DFT-PBEsol predicts that C3 V1 W2 (Cm) has a formation enthalpy of -0.22 eV/atom.

DFT-HSE06 predicts that Ga3 Rh1 Y2 (Cm) (remark: doubtful: it includes the strain energy of another functional's geometry) has a formation enthalpy of -0.89 eV/atom.

DFT-HSE06 predicts that Hf1 Pt2 S1 Se5 (P3m1) (remark: doubtful: it includes the strain energy of another functional's geometry) has a formation enthalpy of -0.82 eV/atom.

MACE-MPA-0 (machine-learned potential) gives La2 Ru1 Se1 (R-3m) a formation enthalpy of -0.97 eV/atom.